Calculated properties

| Crystal | Symmetry | Functional | Remark | Volume [Å³/atom] |
|---|---|---|---|---|
| tetragonal BaMnAl6 | P4/mmm, tetragonal | HSE | doubtful: it relaxed to a cell whose proportions differ from the given one's by over 8% | 22 |